Relaxed structures from a DFT study of these cases:
- W on Ga's site with added H near the interface of amorphous SiO2 on β-Ga2O3(-201)
- W on Ga's site near the interface of amorphous SiO2 on β-Ga2O3(-201)

They can include metastable forms and reference structures, such as a clean host or a free molecule. Learned potentials proposed many of the starting structures, and made any amorphous part.

A periodic cell (Ga59HO156Si33W, charge +1, net moment 1 μB), relaxed in r2SCAN:
250
Lattice="10.5862 0 0 0.3246 10.5813 0 0 0 27.0751" pbc="T T T"
Ga 4.107 6.847 0.31
Ga 8.004 0.602 0.376
Ga 10.273 2.897 0.65
Ga 1.768 4.771 0.694
O 9.791 1.115 0.849
O 3.521 5.176 0.853
O 5.832 7.184 0.907
O 8.061 9.404 0.902
O 1.436 3.036 1.13
O 8.976 6.543 1.065
O 2.077 0.329 1.228
Ga 6.386 8.85 1.319
O 10.774 8.884 1.276
O 6.952 1.65 1.416
O 3.046 8.006 1.398
O 4.125 2.392 1.484
O 6.306 4.489 1.467
O 5.146 10.122 1.529
O 9.082 3.866 1.59
O 0.849 5.978 1.712
Ga 4.567 4.102 2.22
Ga 0.162 0.087 2.285
Ga 5.327 1.224 2.34
Ga 7.45 3.245 2.309
Ga 6.595 6.117 2.335
Ga 9.045 8.466 2.277
Ga 2.484 2.106 2.412
Ga 1.487 7.557 2.437
Ga 3.534 9.618 2.419
Ga 9.701 5.468 2.546
O 7.211 8.007 2.983
O 0.798 1.531 3.329
O 1.715 9.325 3.339
O 9.537 10.058 3.274
O 2.989 3.689 3.416
O 5.09 5.691 3.398
O 10.053 7.295 3.427
O 3.494 0.753 3.461
O 5.793 2.885 3.46
O 7.965 5.326 3.463
O 6.37 0.115 3.65
O 8.534 2.287 3.67
O 4.541 8.556 3.692
O 10.715 4.393 3.758
O 2.323 6.559 3.817
Ga 8.044 0.61 4.175
Ga 10.232 2.69 4.204
Ga 1.847 4.835 4.228
Ga 4.056 6.885 4.27
Ga 6.205 9.054 4.255
Ga 1.55 9.437 5.225
Ga 3.414 0.95 5.296
Ga 5.605 3.092 5.263
Ga 7.788 5.227 5.3
Ga 9.951 7.331 5.287
O 5.09 1.424 5.879
O 7.287 3.563 5.886
O 9.465 5.674 5.922
O 1.032 7.796 5.887
O 3.218 9.857 5.864
O 0.054 0.044 6.02
O 6.601 6.42 6.041
O 8.751 8.517 6.02
O 7.895 0.715 6.058
O 2.257 2.153 6.083
O 10.086 2.825 6.082
O 4.456 4.278 6.079
O 1.674 4.941 6.101
O 3.874 7.053 6.121
O 6.037 9.169 6.086
Ga 9.409 10.053 7.049
Ga 6.113 0.364 7.092
Ga 0.683 1.577 7.073
Ga 8.308 2.473 7.089
Ga 2.896 3.697 7.081
Ga 10.507 4.569 7.113
Ga 5.077 5.797 7.106
Ga 2.089 6.689 7.081
Ga 7.226 7.924 7.097
Ga 4.25 8.806 7.109
O 9.497 1.228 8.106
O 1.103 3.331 8.141
O 3.275 5.436 8.095
O 5.485 7.566 8.114
O 2.706 8.209 8.137
O 7.636 9.677 8.083
O 4.867 10.363 8.104
O 6.773 1.874 8.157
O 8.963 3.976 8.194
O 0.549 6.098 8.176
O 1.682 0.505 8.316
O 10.413 8.973 8.316
O 3.92 2.661 8.353
O 6.123 4.734 8.357
O 8.238 6.846 8.357
Ga 3.371 0.986 8.864
Ga 5.61 3.064 8.945
Ga 9.936 7.292 8.867
Ga 1.532 9.405 8.864
Ga 7.797 5.164 8.969
Ga 3.085 5.57 9.926
Ga 7.474 9.87 9.914
Ga 9.314 1.413 9.957
Ga 0.932 3.452 9.993
Ga 5.301 7.641 9.956
O 4.789 5.95 10.414
O 7.014 8.156 10.504
O 9.164 10.295 10.463
O 0.411 1.806 10.583
O 2.602 3.925 10.587
O 5.962 0.42 10.688
O 3.164 1.165 10.701
O 4.204 8.893 10.68
O 1.384 9.484 10.734
O 5.503 3.212 10.83
O 2.028 6.823 10.774
O 9.781 7.348 10.757
O 8.169 2.498 10.949
O 10.362 4.599 10.931
O 7.658 5.296 10.867
Ga 10.29 9.277 11.633
Ga 5.732 4.898 11.738
Ga 0.516 6.191 11.692
Ga 4.707 10.479 11.662
Ga 1.495 0.771 11.848
Ga 2.717 8.396 11.782
Ga 6.528 1.83 11.905
Ga 3.595 2.864 11.886
Ga 8.781 4.019 11.913
W 7.972 7.246 11.984
O 6.174 6.591 12.399
O 8.77 8.736 12.592
O 10.46 0.199 12.706
O 4.743 1.568 12.729
O 3.043 10.117 12.686
O 4.213 4.453 12.82
O 2.018 2.324 12.919
O 0.713 7.877 12.865
O 1.457 5.181 12.998
O 9.052 5.854 13.034
O 3.671 7.38 13.071
O 7.426 0.842 13.176
O 6.979 3.807 13.168
O 5.696 9.509 13.172
O 9.707 2.989 13.289
H 6.577 9.925 13.322
Ga 9.134 1.203 13.417
Ga 3.135 5.732 13.583
Ga 0.849 3.544 13.666
Ga 5.469 7.74 13.737
O 7.431 7.481 14.138
Ga 3.82 0.625 14.41
Si 0.562 7.886 14.498
Si 8.526 6.381 14.551
Si 6.975 3.836 14.824
O 0.88 9.388 14.977
O 1.677 6.869 15.073
O 9.794 7.21 15.137
O 7.919 5.096 15.312
O 0.746 4.194 15.385
O 4.918 7.242 15.387
O 9.292 0.511 15.477
O 7.575 2.467 15.464
O 5.491 3.982 15.491
O 3.165 5.18 15.64
Si 1.517 5.48 15.932
Si 0.489 10.478 16.092
O 1.159 1.162 16.296
Si 8.068 1.239 16.37
O 3.2 2.838 16.429
Si 4.18 4.116 16.414
Si 4.887 7.999 16.774
O 3.92 9.326 16.836
O 6.881 0.285 16.894
O 6.419 8.433 17.149
Si 2.129 2.015 17.32
O 0.954 5.88 17.364
O 0.394 9.63 17.443
O 8.908 1.705 17.654
O 4.493 4.554 17.941
O 4.251 7.105 17.978
Si 6.769 9.744 18.023
O 3.077 1.05 18.171
O 8.052 4.097 18.176
Si 3.814 10.091 18.279
O 1.299 2.928 18.361
Si 10.745 6.249 18.731
O 9.124 6.384 18.652
Si 8.432 2.681 18.846
Si 4.866 5.886 18.83
O 6.466 6.107 18.824
O 5.365 10.079 18.823
Si 0.95 9.223 18.924
O 8.004 9.493 19.041
Si 7.89 5.427 19.095
O 2.542 9.461 19.088
O 0.716 7.663 19.223
O 7.076 2.111 19.529
Si 0.597 3.439 19.748
O 0.512 5.052 19.74
O 9.698 2.797 19.835
O 10.542 10.091 19.871
O 4.276 5.889 20.331
Si 8.997 9.767 20.306
O 7.913 4.949 20.637
Si 6.927 1.52 21.048
O 8.086 0.416 21.145
O 1.362 3.06 21.089
O 5.472 0.856 21.263
O 9.105 8.515 21.323
O 3.302 10.261 21.713
Si 4.382 5.583 21.943
Si 7.295 4.337 22.014
O 3.528 2.286 22.139
O 7.308 2.718 22.054
O 5.732 4.719 22.141
Si 4.119 0.802 22.154
O 3.025 4.785 22.349
Si 2.33 3.327 22.353
O 0.885 8.766 22.546
Si 9.826 8.627 22.784
Si 2.159 9.762 22.823
O 4.51 6.871 22.918
O 8.256 4.896 23.173
O 1.188 0.574 23.295
O 9.28 9.981 23.505
O 9.321 7.317 23.59
O 4.534 0.514 23.688
O 1.481 3.082 23.735
O 3.064 9.18 24.023
Si 8.259 6.197 24.138
O 6.724 6.625 24.249
Si 0.923 1.705 24.397
Si 5.218 7.179 24.381
O 5.535 8.762 24.637
Si 4.404 9.887 24.644
O 9.928 1.593 24.736
Si 8.999 0.234 24.891
O 8.702 5.777 25.618
O 4.276 6.683 25.582
O 7.679 0.717 25.658
O 1.668 1.406 25.819
O 9.936 9.7 25.919
O 4.087 10.457 26.128
O 0.226 7.221 26.31
O 1.813 9.353 26.34
Si 2.264 0.152 26.672
O 10.714 4.633 26.719
Si 0.375 8.77 26.698
Si 9.78 6.033 26.77

A periodic cell (Ga59HO156Si33W, charge -1, net moment 3 μB), relaxed in r2SCAN:
250
Lattice="10.5862 0 0 0.3246 10.5813 0 0 0 27.0751" pbc="T T T"
Ga 4.117 6.857 0.309
Ga 8.011 0.606 0.382
Ga 10.282 2.891 0.639
Ga 1.783 4.772 0.678
O 9.807 1.102 0.825
O 3.541 5.173 0.813
O 5.85 7.191 0.878
O 8.07 9.404 0.883
O 8.983 6.535 1.043
O 1.454 3.029 1.091
O 2.091 0.33 1.208
Ga 6.395 8.855 1.327
O 10.779 8.878 1.258
O 6.957 1.664 1.399
O 6.321 4.489 1.443
O 3.052 8.014 1.379
O 4.139 2.394 1.464
O 5.153 10.13 1.511
O 9.095 3.871 1.568
O 0.856 5.987 1.675
Ga 4.585 4.104 2.206
Ga 0.174 0.087 2.287
Ga 5.337 1.228 2.34
Ga 7.466 3.254 2.309
Ga 6.612 6.118 2.314
Ga 9.053 8.47 2.272
Ga 2.497 2.113 2.397
Ga 1.495 7.556 2.433
Ga 3.549 9.621 2.421
Ga 9.715 5.469 2.538
O 7.226 8.002 2.963
O 0.814 1.543 3.303
O 1.727 9.331 3.323
O 9.545 10.06 3.26
O 3.51 0.762 3.447
O 5.805 2.892 3.449
O 3.001 3.699 3.383
O 7.975 5.315 3.445
O 5.098 5.698 3.365
O 10.07 7.293 3.409
O 6.389 0.109 3.627
O 8.556 2.284 3.647
O 0.154 4.389 3.731
O 4.567 8.553 3.671
O 2.345 6.55 3.788
Ga 8.057 0.612 4.18
Ga 10.249 2.691 4.207
Ga 1.866 4.832 4.231
Ga 4.074 6.886 4.264
Ga 6.23 9.049 4.264
Ga 1.557 9.451 5.225
Ga 3.426 0.96 5.291
Ga 5.618 3.101 5.26
Ga 7.799 5.238 5.294
Ga 9.962 7.344 5.281
O 3.236 9.861 5.843
O 5.109 1.429 5.863
O 7.305 3.568 5.869
O 9.484 5.676 5.898
O 1.053 7.797 5.862
O 0.062 0.068 6.003
O 6.612 6.434 6.031
O 8.761 8.53 6.012
O 7.906 0.735 6.054
O 2.269 2.163 6.073
O 10.103 2.835 6.077
O 4.461 4.29 6.057
O 1.695 4.942 6.093
O 3.878 7.058 6.107
O 6.045 9.183 6.088
Ga 6.123 0.381 7.098
Ga 0.7 1.585 7.083
Ga 8.319 2.483 7.093
Ga 2.913 3.7 7.086
Ga 10.525 4.572 7.104
Ga 5.086 5.804 7.101
Ga 2.106 6.698 7.078
Ga 7.236 7.938 7.107
Ga 4.258 8.82 7.105
Ga 9.423 10.07 7.052
O 9.512 1.241 8.11
O 1.121 3.336 8.142
O 3.298 5.441 8.094
O 0.57 6.101 8.144
O 5.479 7.569 8.095
O 2.715 8.223 8.13
O 7.656 9.703 8.074
O 4.88 10.375 8.103
O 6.783 1.891 8.164
O 8.979 3.984 8.177
O 1.705 0.508 8.316
O 6.124 4.731 8.339
O 10.448 8.993 8.289
O 3.938 2.662 8.352
O 8.263 6.849 8.352
Ga 9.973 7.309 8.833
Ga 3.387 0.991 8.887
Ga 7.801 5.16 8.95
Ga 1.553 9.415 8.904
Ga 5.618 3.072 8.982
Ga 3.129 5.566 9.934
Ga 5.259 7.689 9.937
Ga 7.47 9.919 9.912
Ga 9.325 1.419 9.971
Ga 0.943 3.464 10.002
O 4.823 5.986 10.435
O 6.955 8.219 10.423
O 9.171 10.3 10.471
O 0.426 1.813 10.589
O 2.619 3.931 10.594
O 5.967 0.473 10.698
O 3.177 1.178 10.72
O 9.942 7.403 10.701
O 4.17 8.95 10.651
O 7.618 5.204 10.834
O 2.086 6.829 10.769
O 1.397 9.519 10.769
O 5.483 3.235 10.861
O 10.372 4.614 10.938
O 8.202 2.482 11.012
Ga 0.567 6.203 11.671
W 8.034 7.162 11.713
Ga 10.264 9.254 11.672
Ga 4.735 10.484 11.675
Ga 5.737 4.941 11.785
Ga 2.737 8.408 11.812
Ga 1.506 0.762 11.851
Ga 3.608 2.871 11.909
Ga 6.528 1.871 11.962
Ga 8.79 4.045 11.953
O 6.288 6.572 12.507
O 8.769 8.609 12.6
O 10.471 0.192 12.73
O 3.071 10.136 12.72
O 4.745 1.567 12.765
O 2.021 2.328 12.92
O 4.212 4.468 12.853
O 0.782 7.867 12.863
O 1.47 5.19 13.008
O 8.973 5.839 13.011
O 3.748 7.392 13.03
O 7.43 0.819 13.195
O 6.949 3.715 13.181
O 5.726 9.502 13.177
O 9.719 2.993 13.315
H 6.614 9.916 13.297
Ga 9.132 1.218 13.357
Ga 3.149 5.79 13.57
Ga 0.865 3.55 13.669
Ga 5.619 7.725 13.832
Ga 3.856 0.529 14.405
Si 8.439 6.414 14.529
Si 0.564 7.843 14.483
O 7.308 7.505 14.651
Si 6.984 3.797 14.833
O 0.875 9.342 14.997
O 1.705 6.847 15.075
O 9.813 7.138 15.073
O 7.966 5.02 15.262
O 0.78 4.161 15.407
O 4.716 7.329 15.388
O 9.268 0.446 15.524
O 7.548 2.416 15.493
O 5.502 3.962 15.527
O 3.168 5.153 15.718
Si 1.528 5.465 15.939
Si 0.475 10.442 16.092
O 1.133 1.143 16.294
Si 8.044 1.185 16.379
Si 4.183 4.075 16.436
O 3.223 2.778 16.462
Si 4.758 8.004 16.801
O 6.842 0.256 16.928
O 3.794 9.329 16.937
O 6.279 8.43 17.222
Si 2.088 2.006 17.314
O 0.92 5.892 17.356
O 0.417 9.617 17.466
O 8.867 1.67 17.679
O 4.497 4.498 17.978
O 4.16 7.058 17.997
Si 6.685 9.74 18.052
O 8.023 4.09 18.174
O 2.953 1.05 18.265
O 1.248 2.959 18.326
Si 3.739 10.104 18.362
O 9.083 6.387 18.64
Si 10.705 6.251 18.711
Si 8.401 2.673 18.841
Si 4.832 5.859 18.824
O 6.429 6.109 18.82
O 5.301 10.13 18.872
Si 0.918 9.211 18.953
Si 7.853 5.428 19.077
O 7.92 9.471 19.077
O 0.669 7.652 19.247
O 2.499 9.445 19.204
O 7.045 2.124 19.548
Si 0.561 3.447 19.722
O 0.461 5.058 19.733
O 9.667 2.796 19.834
O 10.484 10.08 19.873
O 4.265 5.86 20.338
Si 8.945 9.754 20.308
O 7.876 4.957 20.627
Si 6.918 1.528 21.06
O 1.339 3.079 21.064
O 8.065 0.415 21.154
O 5.469 0.861 21.295
O 9.067 8.507 21.332
O 3.306 10.263 21.708
Si 4.372 5.571 21.945
Si 7.284 4.341 22.011
O 3.506 2.297 22.094
O 7.313 2.723 22.066
Si 4.101 0.817 22.154
O 5.717 4.701 22.163
Si 2.306 3.333 22.33
O 3.008 4.788 22.358
O 0.876 8.767 22.522
Si 9.817 8.63 22.777
Si 2.15 9.762 22.804
O 4.511 6.869 22.902
O 8.256 4.907 23.158
O 1.175 0.577 23.259
O 9.277 9.985 23.495
O 9.333 7.316 23.587
O 4.479 0.559 23.702
O 1.468 3.075 23.713
O 3.051 9.18 24.006
Si 8.267 6.2 24.135
O 6.733 6.64 24.232
Si 0.926 1.694 24.383
Si 5.227 7.197 24.358
O 5.543 8.789 24.549
Si 4.392 9.89 24.627
O 9.934 1.584 24.726
Si 8.999 0.229 24.89
O 8.708 5.769 25.607
O 4.291 6.727 25.567
O 7.682 0.715 25.651
O 1.702 1.385 25.779
O 9.94 9.686 25.894
O 4.096 10.419 26.123
O 0.224 7.22 26.278
O 1.81 9.35 26.317
Si 2.272 0.136 26.665
O 0.144 4.633 26.688
Si 0.376 8.762 26.69
Si 9.794 6.025 26.761

A periodic cell (Ga59HO156Si33W), relaxed in r2SCAN:
250
Lattice="10.5862 0 0 0.3246 10.5813 0 0 0 27.0751" pbc="T T T"
Ga 4.13 6.836 0.314
Ga 8.021 0.574 0.392
Ga 10.292 2.872 0.647
Ga 1.79 4.753 0.686
O 9.812 1.088 0.842
O 3.546 5.155 0.827
O 5.859 7.158 0.911
O 8.082 9.374 0.908
O 1.459 3.014 1.108
O 8.995 6.515 1.058
O 2.087 0.319 1.222
Ga 6.41 8.822 1.343
O 10.79 8.866 1.271
O 6.968 1.626 1.419
O 3.063 7.993 1.386
O 4.148 2.364 1.474
O 6.33 4.457 1.463
O 5.167 10.095 1.518
O 9.101 3.84 1.584
O 0.87 5.962 1.695
Ga 4.591 4.074 2.214
Ga 0.189 0.06 2.284
Ga 5.346 1.194 2.345
Ga 7.472 3.216 2.319
Ga 6.622 6.084 2.334
Ga 9.07 8.44 2.284
Ga 2.506 2.08 2.402
Ga 1.512 7.531 2.438
Ga 3.563 9.589 2.42
Ga 9.726 5.442 2.542
O 7.243 7.971 2.988
O 0.825 1.51 3.309
O 1.747 9.297 3.332
O 9.564 10.031 3.271
O 3.528 0.721 3.449
O 3.012 3.668 3.387
O 5.115 5.66 3.388
O 10.083 7.265 3.423
O 5.813 2.85 3.46
O 7.99 5.288 3.458
O 6.406 0.068 3.637
O 8.564 2.246 3.657
O 0.166 4.361 3.734
O 4.584 8.516 3.677
O 2.364 6.524 3.794
Ga 8.071 0.574 4.186
Ga 10.259 2.662 4.196
Ga 1.879 4.805 4.226
Ga 4.09 6.851 4.277
Ga 6.24 9.015 4.274
Ga 1.591 9.393 5.229
Ga 3.466 0.893 5.294
Ga 5.641 3.042 5.272
Ga 7.818 5.19 5.305
Ga 9.985 7.298 5.294
O 3.27 9.798 5.845
O 5.145 1.363 5.868
O 7.329 3.515 5.864
O 9.507 5.628 5.892
O 1.08 7.744 5.86
O 0.085 0.004 5.992
O 2.304 2.108 6.035
O 8.78 8.479 6.02
O 7.928 0.668 6.062
O 10.124 2.782 6.064
O 4.491 4.239 6.066
O 1.727 4.9 6.09
O 6.636 6.38 6.051
O 3.914 7.006 6.122
O 6.074 9.12 6.098
Ga 0.733 1.527 7.037
Ga 6.154 0.318 7.128
Ga 8.342 2.432 7.091
Ga 2.942 3.644 7.067
Ga 10.543 4.527 7.105
Ga 5.108 5.753 7.121
Ga 2.129 6.643 7.09
Ga 7.259 7.887 7.124
Ga 4.289 8.756 7.129
Ga 9.443 10.012 7.059
O 9.54 1.179 8.09
O 6.806 1.845 8.144
O 1.172 3.26 8.079
O 8.986 3.946 8.145
O 3.328 5.393 8.117
O 0.582 6.061 8.125
O 5.518 7.514 8.138
O 2.734 8.169 8.12
O 7.666 9.623 8.118
O 4.901 10.316 8.098
O 1.736 0.455 8.273
O 3.97 2.598 8.324
O 6.146 4.681 8.348
O 10.47 8.929 8.277
O 8.286 6.804 8.357
Ga 3.412 0.934 8.868
Ga 7.82 5.123 8.95
Ga 9.991 7.253 8.857
Ga 1.576 9.369 8.871
Ga 5.643 3.014 8.972
Ga 9.368 1.308 9.95
Ga 1.072 3.315 9.928
Ga 3.189 5.514 9.969
Ga 5.37 7.601 10.005
Ga 7.504 9.744 9.992
O 0.48 1.701 10.54
O 4.885 5.912 10.506
O 9.213 10.196 10.452
O 2.711 3.838 10.554
O 7.041 8.062 10.613
O 6.008 0.373 10.689
O 3.2 1.104 10.693
O 10.486 4.49 10.699
O 9.93 7.326 10.716
O 4.214 8.849 10.653
O 1.431 9.443 10.721
O 5.545 3.161 10.838
O 7.673 5.173 10.833
O 2.098 6.742 10.797
O 8.233 2.407 10.923
Ga 0.547 6.062 11.65
Ga 10.319 9.168 11.623
Ga 4.739 10.424 11.645
Ga 8.967 3.934 11.755
Ga 5.812 4.841 11.825
Ga 2.743 8.337 11.796
Ga 1.514 0.693 11.854
Ga 6.552 1.806 11.925
Ga 3.63 2.814 11.911
W 8.139 6.97 12.053
O 9.412 5.666 12.63
O 8.727 8.587 12.553
O 10.452 0.132 12.678
O 4.76 1.519 12.733
O 6.361 6.511 12.653
O 3.067 10.064 12.691
O 4.241 4.403 12.833
O 0.766 7.918 12.843
O 2.035 2.265 12.909
O 1.519 5.1 12.972
O 3.764 7.307 13.031
O 6.924 3.737 13.135
O 5.672 9.496 13.144
O 7.439 0.813 13.198
O 9.761 2.926 13.217
H 6.559 9.884 13.32
Ga 9.152 1.165 13.39
Ga 3.163 5.695 13.571
Ga 0.876 3.494 13.673
Ga 5.442 7.797 13.931
Ga 3.856 0.564 14.395
Si 8.157 6.83 14.528
Si 0.479 7.942 14.459
Si 6.958 3.947 14.773
O 7.038 7.882 14.9
O 1.524 6.859 15.041
O 9.637 7.391 14.996
O 0.855 9.426 14.996
O 7.829 5.292 15.079
O 0.728 4.141 15.39
O 9.259 0.574 15.479
O 7.576 2.599 15.475
O 5.472 4.083 15.488
O 4.508 7.451 15.479
O 3.091 5.201 15.611
Si 1.427 5.485 15.897
Si 0.467 10.544 16.081
O 1.124 1.248 16.265
Si 8.026 1.329 16.349
O 3.209 2.865 16.446
Si 4.147 4.179 16.394
O 6.828 0.386 16.9
Si 4.646 8.144 16.881
O 3.701 9.48 16.993
Si 2.046 2.131 17.305
O 0.839 5.899 17.324
O 6.167 8.574 17.284
O 0.385 9.753 17.465
O 8.863 1.783 17.648
O 4.424 4.649 17.921
O 4.081 7.204 18.097
Si 6.631 9.898 18.054
O 7.97 4.171 18.172
O 2.877 1.203 18.307
O 1.198 3.099 18.293
Si 3.682 10.265 18.413
O 9.042 6.465 18.641
Si 10.665 6.327 18.69
Si 8.383 2.759 18.833
Si 4.78 5.963 18.836
O 6.38 6.197 18.795
Si 0.881 9.314 18.948
O 5.259 10.334 18.874
Si 7.801 5.514 19.072
O 7.864 9.593 19.076
O 0.656 7.739 19.164
O 2.446 9.588 19.25
O 7.047 2.166 19.542
Si 0.539 3.555 19.717
O 0.439 5.167 19.745
O 9.645 2.899 19.826
O 10.431 10.148 19.875
Si 8.896 9.82 20.314
O 4.248 5.885 20.36
O 7.812 5.045 20.621
O 1.326 3.163 21.05
Si 6.904 1.591 21.064
O 8.031 0.463 21.194
O 5.447 0.947 21.306
O 9.04 8.557 21.323
O 3.302 10.312 21.723
Si 7.259 4.404 22.009
Si 4.349 5.609 21.969
O 3.464 2.342 22.127
O 7.312 2.789 22.055
Si 4.088 0.875 22.172
O 5.691 4.739 22.202
Si 2.27 3.387 22.34
O 2.981 4.838 22.392
O 0.87 8.805 22.503
Si 9.812 8.666 22.758
Si 2.141 9.801 22.803
O 4.503 6.911 22.921
O 8.25 4.961 23.146
O 1.151 0.606 23.272
O 9.281 10.013 23.502
O 9.338 7.356 23.585
O 4.478 0.598 23.715
O 1.421 3.11 23.719
O 3.038 9.223 24.014
Si 8.271 6.242 24.131
O 6.74 6.687 24.258
Si 0.906 1.723 24.393
Si 5.228 7.23 24.371
O 5.528 8.821 24.578
Si 4.382 9.928 24.632
O 9.921 1.597 24.772
Si 8.997 0.232 24.904
O 8.723 5.789 25.599
O 4.3 6.738 25.582
O 7.676 0.7 25.675
O 1.683 1.408 25.796
O 9.931 9.675 25.909
O 4.087 10.454 26.134
O 0.246 7.208 26.304
O 1.809 9.36 26.33
Si 2.263 0.154 26.667
O 0.141 4.616 26.707
Si 0.381 8.758 26.694
Si 9.8 6.018 26.761
